First-principles data

[G0W0 from r2SCAN, before the exciton] MgCd3Te4 (Amm2): theoretical G₀W₀ quasiparticle gap (excitonic effects neglected) = 2.13 eV
[G0W0 from r2SCAN, before the exciton] lanthanum yttrium oxide (LaYO3) (Ibca, #73): theoretical G₀W₀ quasiparticle gap (excitonic effects neglected) = 5.76 eV